Calculated properties

- RbC2O2 (C2/m), on the lattice of CsC2O2: HISS+SOC computed direct gap Eg,dir 4.805 eV